formula	symmetry	method	remark	E_form [eV atom⁻¹]
CoIrAl2	P4/mmm, no. 123	r2SCAN	doubtful: it includes the strain energy of another functional's geometry	-0.80